DFT results

AsSeCl in C2/m, sheet, 1 layer; DFT-r2SCAN; electron effective mass m* 0.54 mₑ
AlPSiS in #156; HLE16; electron effective mass m* 0.50 mₑ
PbAt2 in P63mc, sheet, 2 layers; rVV10; electron effective mass m* 0.18 mₑ
MgCdZnTe3 in #8; DFT-r2SCAN; electron effective mass m* 0.14 mₑ
Ti2Ru3BiAs in #8; DFT-r2SCAN; electron effective mass m* 0.41 mₑ
CdHgSSe in #31; HISS; electron effective mass m* 0.11 mₑ
PbSb2O6-type CaSb2O6 in P-31m; SCAN; electron effective mass m* 0.40 mₑ
Y2CI2 in #166, freestanding sheet, layer number N = 1; r²SCAN+D3(BJ); electron effective mass m* 0.35 mₑ
Ag2ZnBr4 in #111; BLYP+U; electron effective mass m* 0.31 mₑ
Ag3CdHg2P3S12 in #5; DFT-PBEsol; electron effective mass m* 0.26 mₑ
MoSSe in R3m, sheet, 1 layer; rVV10; electron effective mass m* 0.54 mₑ
Ba2HfSe4 in #139; DFT-r2SCAN (remark: doubtful); electron effective mass m* 0.24 mₑ